DFT results

We ran PBEsol, harmonic on Cs2Rb3AgSb2 (R-3m) (element: Rb) and found that its single-axis r.m.s. vibration amplitude of rubidium at 298 K calculated with the PBEsol functional is 0.248 angstrom.